crystal; space group; functional; result
Zr4CuN2; P21/m; r2SCAN meta-GGA; "lattice parameter a 3.318 Å; cell parameter along the b axis 11.66 Å; cell parameter along the c axis 5.779 Å"
V5O12; P1; TM; "calculated widest gap in the density of states around EF 1.500 eV; calculated E_gap (HOMO-LUMO) 0.464 eV"